Within DFT-HSE06, F on C's site next to interstitial N in 4H-SiC [P63mc] (4H polytype, charge +1, spin 1/2, on the hexagonal site of C, about Cs symmetry, nucleus: N with 3 Si at 1.78 to 1.86 Å and 1 F at 1.96 Å, part of the defect and with the most spin) (remark: a lower, rearranged state exists) is found to have a ¹⁴N isotropic hyperfine coupling constant of 35.5 MHz, a ¹⁴N anisotropic hyperfine constant b (A∥ = a + 2b) of 37.7 MHz, a ¹⁴N nuclear quadrupole coupling constant of 2.61 MHz, an electric field gradient asymmetry parameter of 0.09, a spin-up minus spin-down electron count in the atom's Voronoi cell of 0.704 electrons and a s-orbital spin population in the atom's PAW sphere of 0.022 electrons.